Calculated properties

According to HSE06, Ba2ZrTaS6 in P21/c has a calculated band gap of 0.00 eV. According to r2SCAN, orthorhombic CuS in Cmcm has a colour CIELAB (L*) of 51, a colour CIELAB (a*) of -5, a colour CIELAB (b*) of -15 and a colour CIELAB (C*) of 16. According to r2SCAN+U+rVV10, cubic I6MnRb2 in Fm-3m has a unscreened plasma energy of free electrons of 1.65 eV, a lowest plasmon of 1.48 eV, a width of clear window above plasmon of 0.00 eV, a sunlight absorbed by an opaque piece of 76 %, a daylight through a 10 nm film of 90 % and a mean interband ε2 from 800 to 2500 nm of 8.0. At the r2SCAN level, monoclinic Ag2O4Pu in P2/m shows an effective density of valence states at 300 K of 2.4e+19 per cm³, a distance to the next valence band of its spin of 0.37 eV and a distance to the valence top of the other spin of 0.05 eV. At the r2SCAN+U level, orthorhombic CuF5PdTl in Imma shows a sizes of spin moments (with spin-orbit coupling, Cu) of 0.81 μB. At the r2SCAN+rVV10 level, rhombohedral Ag3ClS3Te in R3m shows an energy of formation of -0.23 eV per atom. According to r2SCAN, EuHg3 in P63/mmc has an elastic constant (C11) of 56.8 GPa, an elastic constant (C12) of 34.2 GPa, an elastic constant (C13) of 31.1 GPa, an elastic constant (C33) of 71.3 GPa and an elastic constant (C44) of 12.6 GPa. According to r2SCAN+U, BiMnNbO5 in P-1 has a mean Bader charge (Bi) of 1.92 e, a mean Bader charge (Mn) of 1.59 e, a mean Bader charge (Nb) of 2.69 e and a mean Bader charge (O) of -1.24 e. At the r2SCAN+rVV10 level, monoclinic C10H16CuIN4Se2 in C2/c shows a field gradient Vzz (I) of 22.5 ×10²¹ V/m², a field gradient's asymmetry (I) of 0.34, a quadrupole coupling size (I) of 374 MHz and a highest NQR line (I) of 110 MHz. At the r2SCAN level, GaAlN2 in I-42d shows an electrons per atom (filled shells, Ga 4s) of 0.7, a band centre from the valence band top (filled shells, Ga 4s) of -6.88 eV, an electrons per atom (filled shells, Ga 4p) of 0.9, a band centre from the valence band top (filled shells, Ga 4p) of -2.86 eV, an electrons per atom (filled shells, Al 3p) of 0.8 and a band centre from the valence band top (filled shells, Al 3p) of -3.00 eV. At the r2SCAN level, tetragonal GaRh4Sn3Sr2 in P-4m2 shows a nearest neighbours (Rh–Ga) of 2.60 Å, a nearest neighbours (Rh–Sn) of 2.60 Å and a nearest neighbours (Sr–Sn) of 3.42 Å. At the r2SCAN+U level, alluaudite-type Co3H2NaO12P3 shows an energy of formation of -2.04 eV per atom. At the r2SCAN level, orthorhombic K2RhS2 in Immm shows an electron mass (along a) of 0.56 m_e, an electron mass (along c) of 4.8 m_e and an electron mass (along b) of 5.7 m_e. According to r2SCAN+rVV10, K2BaUSe4 in P2/m has an effective density of valence states at 300 K of 1e+20 per cm³, a distance to the next valence band of its spin of 0.30 eV and a distance to the valence top of the other spin of 0.96 eV. According to HSE06, orthorhombic CsK3Se2 in Pmc21 has a calculated band gap of 3.01 eV. According to r2SCAN, Ba2AlAmO5 in P21 has a mean Bader basin volume (Ba) of 24.1 Å³, a mean Bader basin volume (Al) of 3.6 Å³, a mean Bader basin volume (Am) of 17.6 Å³ and a mean Bader basin volume (O) of 15.9 Å³. According to r2SCAN, tetragonal MgPt15Zn4 in P4/mmm has a states at the Fermi level per eV per atom of its element (Pt 5d) of 0.91 and a states at the Fermi level per eV per atom of its element (Zn 3d) of 0.023. According to r2SCAN+U, orthorhombic Ba2CoF6 in Cmce has an other spins edge below the valence band top of 0.59 eV and an other spins edge above the conduction band bottom of 1.05 eV. At the r2SCAN level, ErSi in Cmcm shows a mean Bader charge (Er) of 1.42 e and a mean Bader charge (Si) of -1.42 e. At the r2SCAN level, NbRhGa in P63/mmc shows an interband ε2 (0.5 eV) of 22, an interband ε2 (0.75 eV) of 17, an interband ε2 (1 eV) of 33, an interband ε2 (1.25 eV) of 58, an interband ε2 (1.5 eV) of 46 and an interband ε2 (2 eV) of 25. According to r2SCAN, rhombohedral BPPd6 in R-3 has a nearest neighbours (Pd–B) of 2.09 Å and a nearest neighbours (Pd–P) of 2.28 Å. According to r2SCAN+U, K2NpBr4Cl2 in C2/m has a volume of 34.5 Å³ per atom. According to r2SCAN+U shifted to the HSE06 gap, SrFe2(PO4)2 in P21/c has a refractive index at long wavelengths of 1.72, an electronic permittivity of 2.95, a refractive index at 589 nm of 1.74, a birefringence at long wavelengths of 0.024, a birefringence at 589 nm of 0.026 and a Abbe number of 53. At the r2SCAN level, tetragonal La2LiNi4Si3 in P-4m2 shows an electrons per atom (filled shells, Si 3p) of 3.1 and a band centre from the Fermi level (filled shells, Si 3p) of -3.00 eV.